According to DFT (PBE), Ga₂Pd in I4/mcm has a lowest Γ-point phonon frequency excluding acoustic modes (imaginary reported as negative) of 62.42 cm-1.
According to CHGNet 0.3.0 (machine-learned potential), a free-standing 2D crystal of Mo₂Se₂TeS (+1.5% biaxial strain in its plane) has a lowest Γ-point phonon frequency excluding acoustic modes (imaginary reported as negative) of 49.84 cm-1.
According to EAM (force field), Ni₂Pd in P3̄m1 has a lowest Γ-point phonon frequency excluding acoustic modes (imaginary reported as negative) of 83.96 cm-1.
According to DFT (PBE), a free-standing 2D crystal of HfTe₂ (+2% biaxial strain in its plane) has a lowest Γ-point phonon frequency excluding acoustic modes (imaginary reported as negative) of 80.51 cm-1.
According to DFT (PBEsol), rhombohedral GeSe has a lowest Γ-point phonon frequency excluding acoustic modes (imaginary reported as negative) of 67.44 cm-1.
According to MACE-MPA-0+D3(BJ) (machine-learned potential), Ga2AlN3 in P3m1 (+4.5% biaxial strain in the (0001) plane) has a lowest Γ-point phonon frequency excluding acoustic modes (imaginary reported as negative) of 118.2 cm-1.
At the Vashishta (force field) level, SiO₂ in Fd3̄m (-2.4% uniaxial strain along [111]) shows a lowest Γ-point phonon frequency excluding acoustic modes (imaginary reported as negative) of -167.5 cm-1.
According to MACE-MPA-0 (machine-learned potential), VFeN₂ in R3̄m (remark: doubtful: it relaxed to a cell whose proportions differ from the given one's by over 8%) has a lowest Γ-point phonon frequency excluding acoustic modes (imaginary reported as negative) of -120.5 cm-1.
At the DFT (r2SCAN) level, ZnHgSSe in R3m (-3.6% uniaxial strain along [0001]) shows a lowest Γ-point phonon frequency excluding acoustic modes (imaginary reported as negative) of 25.91 cm-1.
At the MACE-MPA-0 (machine-learned potential) level, Mo₅WC₆ in Amm2 shows a lowest Γ-point phonon frequency excluding acoustic modes (imaginary reported as negative) of 127.0 cm-1.
According to MACE-MPA-0 (machine-learned potential), In₃Al₂As₄Bi in R3m has a lowest Γ-point phonon frequency excluding acoustic modes (imaginary reported as negative) of 23.36 cm-1.
At the DFT (r2SCAN) level, ZrSiO₄ in F4̄3m shows a lowest Γ-point phonon frequency excluding acoustic modes (imaginary reported as negative) of 41.40 cm-1.
According to DFT (PBEsol), ordered Sn₀.₄Si₀.₆ in R3̄m has a lowest Γ-point phonon frequency excluding acoustic modes (imaginary reported as negative) of 32.68 cm-1.
According to PET-OMAD-S+D3(BJ) (machine-learned potential), GaInSeTe in R3m (+3% biaxial strain in the (0001) plane) has a lowest Γ-point phonon frequency excluding acoustic modes (imaginary reported as negative) of 39.75 cm-1.
At the PET-OMAD-S (machine-learned potential) level, rhombohedral GaLaO₃ in R3̄c (-1.5% biaxial strain in the (0001) plane) shows a lowest Γ-point phonon frequency excluding acoustic modes (imaginary reported as negative) of 103.0 cm-1.
At the SevenNet-l3i5 (machine-learned potential) level, ZnK₄P₂ in R3̄m shows a lowest Γ-point phonon frequency excluding acoustic modes (imaginary reported as negative) of 53.45 cm-1.
At the PET-OMat-S (machine-learned potential) level, a sheet of WMoTe4 (-0.8% biaxial strain in its plane) shows a lowest Γ-point phonon frequency excluding acoustic modes (imaginary reported as negative) of 72.27 cm-1.
According to DFT (PBEsol), Mg₂Pt in Fm3̄m has a lowest Γ-point phonon frequency excluding acoustic modes (imaginary reported as negative) of 201.8 cm-1.
According to rev-vdW-DF2, Al₂Ni in P3̄m1 has a lowest Γ-point phonon frequency excluding acoustic modes (imaginary reported as negative) of 165.7 cm-1.
At the PET-OMAD-S (machine-learned potential) level, Ga6P2AsSb3 in Pmm2 shows a lowest Γ-point phonon frequency excluding acoustic modes (imaginary reported as negative) of 41.84 cm-1.
At the PET-MAD-S 1.6+D3(BJ) (machine-learned potential) level, MoW₂S₅Se in Cm shows a lowest Γ-point phonon frequency excluding acoustic modes (imaginary reported as negative) of 104.2 cm-1.
According to PET-OMat-S+D3(BJ) (machine-learned potential), ordered Mo₀.₅W₀.₅S₂ in P6̄m2 (+1% biaxial strain in the (0001) plane) has a lowest Γ-point phonon frequency excluding acoustic modes (imaginary reported as negative) of 25.74 cm-1.
According to Buckingham (force field), TiO₂-II (-0.8% uniaxial strain along [001]) has a lowest Γ-point phonon frequency excluding acoustic modes (imaginary reported as negative) of 219.2 cm-1.
At the MEAM (force field) level, NiAl7 in I4/mmm shows a lowest Γ-point phonon frequency excluding acoustic modes (imaginary reported as negative) of 130.0 cm-1.
At the SevenNet-l3i5 (machine-learned potential) level, CoTi₃Si₈ in Pm3̄m shows a lowest Γ-point phonon frequency excluding acoustic modes (imaginary reported as negative) of -139.6 cm-1.
At the PET-MAD-S 1.6 (machine-learned potential) level, AuInSe2 in P3m1 shows a lowest Γ-point phonon frequency excluding acoustic modes (imaginary reported as negative) of 27.22 cm-1.
According to GFN1-xTB (tight binding), B2NP in R3m (+0.8% biaxial strain in the (11-20) plane) has a lowest Γ-point phonon frequency excluding acoustic modes (imaginary reported as negative) of 283.1 cm-1.
At the MACE-MPA-0 (machine-learned potential) level, HgCdSSe in P3m1 (+2% biaxial strain in the (0001) plane, other dimensions held) shows a lowest Γ-point phonon frequency excluding acoustic modes (imaginary reported as negative) of 32.76 cm-1.
At the DFT (PBE) level, CaTiO3 in R3m shows a lowest Γ-point phonon frequency excluding acoustic modes (imaginary reported as negative) of 52.73 cm-1.
At the DFT (PBEsol) level, GeC in P3m1 (-1.5% biaxial strain in the (0001) plane) shows a lowest Γ-point phonon frequency excluding acoustic modes (imaginary reported as negative) of 56.92 cm-1, a one-third of the trace of the high-frequency dielectric tensor of 7.932, a n∞ (orientational average) of 2.816 and a linear birefringence (e-ray index minus o-ray index) of 0.085.
At the DFT (PBEsol) level, AlTi in P6̄m2 (at 12 GPa) shows a lowest Γ-point phonon frequency excluding acoustic modes (imaginary reported as negative) of 197.9 cm-1.
According to MACE-MPA-0+D3(BJ) (machine-learned potential), LuSi₂NbO₈ in I4̄m2 has a lowest Γ-point phonon frequency excluding acoustic modes (imaginary reported as negative) of 125.4 cm-1.